Compound; Space group; Functional; Remark; E_f [eV atom⁻¹]
SrGe2Br6; C2/m; rSCAN; doubtful: it includes the strain energy of another functional's geometry; -1.26
LiScS2; P-3m1, trigonal; r2SCAN; -; -2.02
BeZn3Se4; P-43m; HSE06; -; -0.87
Sc2InAlN4; R3m, rhombohedral; PBEsol; -; -1.25
Sm3CoSn; Pm-3m; PBEsol; doubtful; -0.30
CuGeAsTe; R3m, rhombohedral; PBEsol; -; 0.00
Ca3Be2Cu2As4; P-3m1, trigonal; r2SCAN; -; -0.84
CaSn2O5; Cmcm, orthorhombic; r2SCAN; -; -2.17
BaRhSi3; I4mm, tetragonal; HSE06; -; -0.59
Ta4W; R-3m, rhombohedral; PET-OMat-S (machine-learned potential); -; -0.04
LaIr2Al3; P6/mmm, hexagonal; r2SCAN; -; -0.83
chalcopyrite CuAlTe2; -; PBEsol; -; -0.29
HfMnCoRh; F-43m, cubic; HSE06; -; -0.70
Ti2Au4Ni2B; I4/mmm, tetragonal; rMS-RPBEl; doubtful: it includes the strain energy of another functional's geometry; -0.11
In2Ga2TeSe2S; Cm, monoclinic; optPBE-vdW; -; -0.50
Zr2TiCo6Sn3; Immm, orthorhombic; r2SCAN+rVV10; doubtful: it includes the strain energy of another functional's geometry; -0.43